DFT results

We ran r2SCAN+rVV10 on C7H6O3S (space group P21/c) and found that its heat of formation is -0.25 eV/atom.
When Fr3CmSb2O6 (space group P-3m1) is calculated with r2SCAN, the heat of formation is -2.01 eV/atom.